First-principles data

| Formula | Case | Method | Remark | Mass-weighted displacement ΔQ between the charge states (0/-1) [amu^½ Å] |
|---|---|---|---|---|
| interstitial O atom in the vicinity of the a-HfO2/a-In3GaZn2O8 interface | 0.4 Å into the amorphous In3GaZn2O8 from interface 1, bonded to 1 Hf + 1 O + 2 Zn at charge 0, bonded to 2 In + 2 Zn at charge -2 | HSE06 | one site in one model; a metastable level; the glass itself may hold the carrier; not converged with the cell's size; this method missed its lab check; includes rebonding | 15.1 |